First-principles data

SnSb2Se2Te2 (R3m), isolated sheet, thickness 1 layer by SevenNet-l3i5+D3(BJ) (machine-learned potential) => cleavage energy Ecl 0.45 J/m2
In5P2AsSb2 (Cm), neutral indium vacancy (next to 1 P and 3 Sb), pure-element reservoirs, 30-atom supercell by DFT-PBEsol (remark: doubtful) => defect formation energy 1.77 eV